W(110) surface covered by half a monolayer of oxygen on triply coordinated sites in a (2×1) pattern, reaction RuO4 → RuO3* + O*, 1.13 nm² periodic slab model by r2SCAN+rVV10 (remark: this method missed its lab check on barriers; a higher saddle may lie on the way; a lower path may exist; other bonds change too) → transition-state energy (relative to the separated reactants) -7.16 eV